{"formula": "Co₉MoTaW", "sg": "R3m, rhombohedral", "xc": "PBEsol", "density of states within about 0.4 eV of the Fermi level [states/eV per atom]": 0.916}
{"formula": "AgCu₂SbTe₄", "sg": "I-42m, tetragonal", "case": "I_Te, 1 out of 20", "xc": "GAM", "density of states within about 0.4 eV of the Fermi level [states/eV per atom]": 0.442}
{"formula": "IrMnRhTa", "sg": "I-4m2, tetragonal", "case": "Cr_Mn, 1 out of 8", "xc": "PBEsol", "density of states within about 0.4 eV of the Fermi level [states/eV per atom]": 0.856, "spin polarisation near the Fermi level [%]": -1.86, "net spin moment of the cell [μB]": 0.440, "largest spin moment on one atom [μB]": 2.739}
{"formula": "Al₂CuTi", "sg": "Cm, monoclinic", "case": "Hf_Ti, 1 out of 9", "xc": "r2SCAN", "density of states within about 0.4 eV of the Fermi level [states/eV per atom]": 0.594}
{"formula": "CoCu", "sg": "P3m1", "case": "Fe substituting for Co (site 4 of 4), 25% Fe", "xc": "HSE06", "remark": "doubtful: the run may have ended in a false, metastable or unconverged electronic or spin state", "density of states within about 0.4 eV of the Fermi level [states/eV per atom]": 0.324, "spin polarisation near the Fermi level [%]": -34.34, "net spin moment of the cell [μB]": 8.537, "largest spin moment on one atom [μB]": 3.136}
{"formula": "HfN₃Ti₂", "sg": "C2/m, monoclinic", "xc": "MS2", "density of states within about 0.4 eV of the Fermi level [states/eV per atom]": 0.385}
{"formula": "Ba3Cu4P4", "sg": "P-3m1", "case": "Sr substituting for Ba (site 2 of 2), 1 in 9", "xc": "vdW-DF3-opt2", "density of states within about 0.4 eV of the Fermi level [states/eV per atom]": 0.438}
{"formula": "Co₅Pd₃", "sg": "R3m, rhombohedral", "case": "Cu_Co (site 3 of 5), 5% Cu-doped", "xc": "r2SCAN", "density of states within about 0.4 eV of the Fermi level [states/eV per atom]": 0.915, "spin polarisation near the Fermi level [%]": -66.70, "net spin moment of the cell [μB]": 40.34, "largest spin moment on one atom [μB]": 2.107}